Calculated properties

HSE06 gives near-interface oxygen vacancy in a-Al$_{2}$O$_{3}$/a-InGa$_{3}$Zn$_{2}$O$_{8}$ (1.2 Å into the amorphous Al2O3 from interface 1, at a site bonded to 2 Al + 1 Ga) (remark: one site in one model; one charge is only metastable; a nearby site is lower; a lower state of another sort isn't counted; includes a wider rearrangement of the stack; not converged with the cell's size; a lower structure may be missing; this method missed its lab check) a transition level above valence band of amorphous InGa3Zn2O8 (+2/+1) of 3.53 eV, a transition level below conduction band of amorphous InGa3Zn2O8 (+2/+1) of -0.67 eV, a transition level above valence band of amorphous Al2O3 (+2/+1) of 3.25 eV, a transition level below conduction band of amorphous Al2O3 (+2/+1) of 2.19 eV, a transition level above valence band of amorphous InGa3Zn2O8 (+2/0) of 3.11 eV and a transition level below conduction band of amorphous InGa3Zn2O8 (+2/0) of -0.25 eV.